Computed values

compound & symmetry & system & method & remark & overall reaction energy, normalized per atom removed [eV] \\
\hline
bulk HfF4 & C2/c & etch reaction HfF4(s) + CH3CN(g) → HfF4(CH3CN)(g) & HSE06-D3(BJ)//r²SCAN+rVV10 & only r2SCAN+rVV10 has a lab check's verdict & 1.59 \\
fluorine-passivated α-Al$_2$O$_3$(0001) with 15.3 fluorine atoms per nm² & - & reaction Al* + 3 F* + 2 Hacnac(g) → Al vacancy + AlF(acnac)2(g) + 2 HF(g) (acnac = 4-iminopent-2-en-2-olate) at a top Al atom (originally bonded to 3 O and 3 F), surface area of 1.37 nm² per cell & rev-vdW-DF2//r²SCAN+rVV10 & r2SCAN+rVV10 missed its lab check on which materials etch & 3.32 \\
δ-phase ZnCl$_2$(100) & - & reaction Zn* + 2 Cl* + 2 CO(g) → Zn vacancy + ZnCl2(CO)2(g) at a top Zn atom (originally bonded to 4 Cl), surface area of 1.82 nm² per cell & r²SCAN+rVV10 & not checked against measurements & 2.05 \\
GaF$_3$ in its bulk form & R-3c & etch reaction GaF3(s) + NH3(g) → GaF3(NH3)(g) & HSE06-D3(BJ)//r²SCAN+rVV10 & only r2SCAN+rVV10 has a lab check's verdict & 0.87 \\
NiCl$_2$(10$\bar{1}$4) & - & reaction Ni* + 2 Cl* + PMe3(g) → Ni vacancy + NiCl2(PMe3)(g) at a top Ni atom (originally bonded to 5 Cl), surface area of 1.44 nm² per cell & ωB97M-V//r²SCAN+rVV10 & not checked against measurements; a structure isn't fully relaxed; another spin state is close in energy & 2.14 \\
CoCl$_2$ in its bulk form & R-3m & etch reaction CoCl2(s) + 2 NMe3(g) → CoCl2(NMe3)2(g) & rev-vdW-DF2//r²SCAN+rVV10 & only r2SCAN+rVV10 has a lab check's verdict & -0.51 \\
CuCl$_2$ in its bulk form & C2/m & etch reaction CuCl2(s) + 2 PMe3(g) → CuCl2(PMe3)2(g) & r²SCAN+rVV10 & - & -1.07 \\
solid rhodium & Fm-3m & etch reaction Rh(s) + 2 Hacac(g) → Rh(acac)2(g) + H2(g) & RPBE//r²SCAN+rVV10 & only r2SCAN+rVV10 has a lab check's verdict & 1.87 \\
LaF3(0001) & - & reaction La* + 3 F* + 3 HCOOH(g) → La vacancy + La(HCOO)3(g) + 3 HF(g) at a top La atom (originally bonded to 9 F), 1.33 nm² cell & r²SCAN+rVV10 & this method missed its lab check on which materials etch & 6.10 \\
F-terminated m-HfO$_2$($\bar{1}$11) (18.3 F nm⁻²) & - & reaction Hf* + 4 F* + 3 HNMe2(g) → Hf vacancy + HfF(NMe2)3(g) + 3 HF(g) at a top Hf atom (originally bonded to already come out onto the surface, 6.3 Å from its site, and has 6 F), on a reconstructed surface, cell area 1.31 nm² & rev-vdW-DF2//r²SCAN+rVV10 & r2SCAN+rVV10 missed its lab check on which materials etch; the surface has many rebuilt forms, and lower ones may exist; the surface is metastable, as it has a lower form & 5.55 \\
Cl-covered monoclinic HfO$_2$($\bar{1}$11), 9.2 Cl atoms/nm² & - & reaction Hf* + 4 Cl* + 2 THF(g) → Hf vacancy + HfCl4(THF)2(g) at a top Hf atom (originally bonded to 4 O and 3 Cl), surface area of 1.31 nm² per cell & rev-vdW-DF2//r²SCAN+rVV10 & not checked against measurements; includes the strain of a crowded layer; may include a rearrangement of the surface & -0.86 \\
fluorinated (10$\bar{1}$0) facet of wurtzite-phase ZnO carrying 11.9 F per square nanometre & - & reaction Zn* + 2 F* + NH3(g) → Zn vacancy + ZnF2(NH3)(g) at a top Zn atom (originally bonded to 4 F and 1 O), surface area of 1.34 nm² per cell & ωB97M-V//r²SCAN+rVV10 & not checked against measurements; the surface is metastable, as it has a lower form & 1.74 \\